At the LDA level, triclinic ordered MgAs0.5P3.5 in P1, triclinic (+2% biaxial strain parallel to (001), zero out-of-plane strain) shows a calculated electronic band gap of 0.30 eV.